Crystal; Space group; Case; Theory; Remark; Result
dissociative (e,2e) reaction of gas-phase MnOF2 leading to neutral MnOF and the F⁺ ion; -; -; r2SCAN-D4//ωB97X-D3(BJ); "not checked against measurements; the double hybrid and the other functionals disagree"; thermodynamic threshold (T = 0 K) 22.31 eV
Si3Ge (P-4m2 phase) in which phosphorus substitutes for 2.08% of the silicon (7.5×10²⁰ P atoms per cubic centimeter); -; ordered alloy, periodic array of neutral dopants, site beside 4 Si, at the undoped r2SCAN lattice, site symmetry -42m, no spin-orbit coupling; HSE06 on r2SCAN geometries; "not checked against measurements; another form is close in energy, and other methods may prefer it"; "ratio of doped to pristine band group velocity at the Fermi level, with supercell folding corrected for 0.99; band-unfolding weight on the Fermi surface 96 %; site-projected band weight on P (Fermi surface) 4.3 %; projection of the pristine host band onto the atom the dopant replaces, at the Fermi surface 1.5 %"
HfZrO4; Pc; C migration by the interstitial mechanism, an ordered alloy, path: the lowest for long-range travel along one line, charge -2; GGA-PBEsol; not checked against measurements; E_mig 1.34 eV
Al2O3; -; primary knock-on oxygen atom, corundum lattice, primary knock-on atom with 4 bonds to Al, 190-atom simulation cell at 0 K, initial velocity along [-0.2 -0.8 1 -0.17], 61° off the direction of a bond partner, impact parameter 0.9 Å for the Al atom 3.1 Å ahead, one run at a recoil energy of 24.8 eV; RPBE on r2SCAN geometries; not checked against measurements; stored energy of the relaxed damage 10.86 eV
α-cristobalite SiO2(101) with OSiMe3 and OH coverages of 2.4 and 2.4 nm⁻²; -; "surface C atom (bonded to 3 H, and to C of the adsorbate; 1.4 Å below the adsorbate-free surface's top heavy atom) beside reacted HCOOH (turned into C2H5O2 (with CH3 from the slab, on Si)), adsorbate coverage of 0.61 per nm²"; HSE06 ΔSCF on r2SCAN+rVV10 geometries; "its lab check passed, but had no case like this; one of several forms of this termination; other products may be lower"; C 1s core ionization energy (relative to the vacuum level of the surface with no adsorbate, calibrated using one experimental peak) 289.46 eV
reduced-density amorphous InGaZnO4 (ρ = 4.75 g cm⁻³); -; O atom (neighbours Ga at 1.84 Å (which has 4 O), In at 2.08 Å (5 O), In at 2.13 Å (5 O)), defect-free, melt-quenched sample 4; HSE06 ΔSCF on r2SCAN geometries; "not checked against measurements; a learned potential made the glass"; O 1s BE shift vs. mean O BE of the defect-free film -0.16 eV
gas-phase reaction Zr(MeCp)(OH)3 → Zr(MeCp)(OH)2 + OH; -; -; ωB97M-V//PBE0-D3(BJ); not checked against measurements; "BDE_298 491.8 kJ/mol; free energy change ΔG for the reaction at 298 K, 1 bar 445 kJ/mol; free energy change ΔG for the reaction at 500 K, 1 bar 414 kJ/mol; free energy change ΔG for the reaction at 700 K, 1 bar 384 kJ/mol"
gas-phase dissociation Zn(OH)(Me-amd) → Zn(Me-amd) + OH; -; Me-amd: N,N'-dimethylacetamidinato; PBE0-D3(BJ)//ωB97X-D3(BJ); not checked against measurements; bond dissociation energy at 0 K 4.11 eV
m-O2Zr; -; N replacing O, -1 charged defect at the triply coordinated oxygen position; GGA-PBEsol; -; "distance between N and its nearest O neighbour 2.60 Å; N–O stretching force constant for the nearest O atom 4.6 eV/Å²; 2nd shortest N-O interatomic distance around N 2.63 Å; radial N–O force constant kr (2nd closest neighbouring O atom) 4.8 eV/Å²"
(Al + Ta)-doped rutile TiO2 (8-f.u. cell, Ti sites substituted with 1 Al and 1 Ta); -; (001) epilayer, 0% biaxial strain, most stable atomic arrangement identified, sp. gr. Cm; HSE06 on r2SCAN+rVV10 geometries; not checked against measurements; computed VBM–CBM gap 3.56 eV
indium gallium oxide (amorphous, 3 In per 1 Ga); -; In atom (bonded to 5 O at 2.07 to 2.34 Å), defect-free, melt-quenched sample 3; r2SCAN meta-GGA; "such values missed their lab check, which had only other elements; a learned potential made the glass"; "¹¹⁵In quadrupolar coupling constant C_Q -259 MHz; quadrupole asymmetry parameter η 0.62"
Rh3Te8; R-3; at the r2SCAN equilibrium geometry; r2SCAN + Boltzmann transport with a constant mean free path; "not checked against measurements; without dispersion, so weakly bound layers or chains may lie too far apart"; "orbital contribution to the transverse MR ratio (3-axis avg., B·λ = 100 T·nm) 0.52 %; orbital contribution to the transverse MR ratio (3-axis avg., B·λ = 1000 T·nm) 21 %; longitudinal orbital magnetoresistance Δρ/ρ at Bℓ = 100 T nm, averaged over three axes 0.35 %; longitudinal orbital magnetoresistance Δρ/ρ at Bℓ = 1000 T nm, averaged over three axes 7.9 %"
RuO4 adsorbed on the clean m-WO3(001) surface; -; intact molecule, surface coverage 0.92 nm^-2; rev-vdW-DF2//r2SCAN+rVV10; not checked against measurements; adsorption energy, defined as E(adsorbate/surface) − E(surface) − E(free adsorbate) -0.60 eV
elementary step CH3CNC* + * → CH2CNC* + H* on Ru(10-15); -; -; r2SCAN+rVV10//rev-vdW-DF2; not checked against measurements; reaction energy relative to isolated adsorbed species, without coadsorbate interactions -0.17 eV
OZn; P63mc; hexagonal wurtzite, shear plane (11-20), shear direction [0001], cell otherwise free to deform; r2SCAN meta-GGA; -; "volume strain εV under 21% applied shear strain -2.0 %; volume strain εV under 24.5% applied shear strain -2.9 %"
Si-terminated CoSi2(111) slab with Cl substituted at one Si site 4.5 Å below the surface; -; -; r2SCAN+rVV10 on rescaled rev-vdW-DF2 geometries; "the same calculation in rev-vdW-DF2 missed its lab check on pure metals; the thin clean slab is slightly more stable with its upper planes slid"; "Cl-for-Si substitutional energy with μ(Cl) = E(HCl, gas) − ½E(H2, gas) and μ(Si) = E(solid Si) per atom 3.55 eV; segregation energy E_seg with respect to the same type of site at a depth of 6.1 Å (negative if this site is favoured) -0.03 eV"